gaseous ScCp2Br⁻, doublet, anion of: bromobis(cyclopentadienyl)scandium / ωB97X-D3(BJ) / ZPVE: 4.583 eV
gaseous Ti(NHtBu)(OMe)3⁺, doublet, cation of: (tert-butylamido)trimethoxotitanium / ωB97X-D3(BJ) / ZPVE: 7.202 eV
gaseous SiF3(hmds)⁻, doublet, anion of: (bis(trimethylsilyl)amino)trifluorosilane / ωB97X-D3(BJ) (remark: the ion is at best metastable) / ZPVE: 6.492 eV
gaseous MnCp(CO)2(OH2), name: aquadicarbonyl(cyclopentadienyl)manganese / ωB97X-D3(BJ) / ZPVE: 3.489 eV
gaseous Pd(MeCp)(allyl), name: (allyl)(methylcyclopentadienyl)palladium / ωB97X-D3(BJ) / ZPVE: 4.986 eV
gaseous YCl2(NEt2), name: dichloro(diethylamido)yttrium / ωB97X-D3(BJ) / ZPVE: 3.820 eV
gaseous CoCp(C2Me2), name: (2-butyne)(cyclopentadienyl)cobalt / ωB97X-D3(BJ) (remark: a ground state's spin is unsure) / ZPVE: 4.673 eV
gaseous P(NEt2)2(OH), name: bis(diethylamino)(hydroxy)phosphine / ωB97X-D3(BJ) / ZPVE: 8.088 eV
gaseous GeCl3(hfac)⁻, doublet, anion of: trichloro(hexafluoroacetylacetonato)germane / ωB97X-D3(BJ) / ZPVE: 1.916 eV
gaseous MgCp(NEt2), name: (cyclopentadienyl)(diethylamido)magnesium / ωB97X-D3(BJ) / ZPVE: 6.068 eV
gaseous MnCp(C2Me2)(CO)⁻, quartet, anion of: (2-butyne)(carbonyl)(cyclopentadienyl)manganese / ωB97X-D3(BJ) (remark: a ground state's spin is unsure) / ZPVE: 4.775 eV
gaseous BMe3(OMe2), name: (dimethyl ether)trimethylboron / ωB97X-D3(BJ) / ZPVE: 5.394 eV
gaseous Sb(NEtMe)2(OH), name: bis(ethylmethylamido)(hydroxo)antimony / ωB97X-D3(BJ) / ZPVE: 6.411 eV
gaseous WCl5(thf)⁺, singlet, cation of: pentachloro(tetrahydrofuran)tungsten / ωB97X-D3(BJ) / ZPVE: 3.488 eV
gaseous Ti(vinyl)(NMe2)3⁺, doublet, rearranged, cation of: tris(dimethylamido)(vinyl)titanium / ωB97X-D3(BJ) / ZPVE: 7.842 eV
gaseous PtCpMe3⁺, doublet, cation of: (cyclopentadienyl)trimethylplatinum / ωB97X-D3(BJ) / ZPVE: 5.338 eV
gaseous Se(tBu)2, name: bis(tert-butyl)selenium / ωB97X-D3(BJ) / ZPVE: 6.695 eV
gaseous Ni(OH)(dmamp), name: (1-dimethylamino-2-methyl-2-propoxo)(hydroxo)nickel / ωB97X-D3(BJ) / ZPVE: 5.866 eV
gaseous PH(NEtMe)2⁺, doublet, cation of: bis(ethylmethylamino)phosphine / ωB97X-D3(BJ) / ZPVE: 6.381 eV
gaseous AsCl2(OiPr)⁺, doublet, cation of: dichloro(isopropoxy)arsine / ωB97X-D3(BJ) (remark: the ion is at best metastable) / ZPVE: 2.771 eV